Calculated properties

HSE gives yttrium at the barium position in BaTeSe₂ (space group P4mm, tetragonal) (1-in-8 replacement) a ΔE_sub of 0.8 eV.
MACE-MPA-0 (machine-learned potential) predicts that mercury at the cadmium position (site 1 of 2) in ordered Cd₀.₅Zn₀.₅S (space group Cm, monoclinic) (1-in-8 replacement) has a ΔE_sub of 1.0 eV.
r²SCAN predicts that lead at the silver position in AgIrMo₅Ti (space group Pmm2, orthorhombic) (1-in-4 replacement) has a ΔE_sub of 0.1 eV.
PET-MAD-S 1.6 (machine-learned potential) predicts that silicon at the antimony position in CuHf₅Sb₃ (space group P6₃/mcm, hexagonal) (1-in-12 replacement) has a ΔE_sub of -0.3 eV.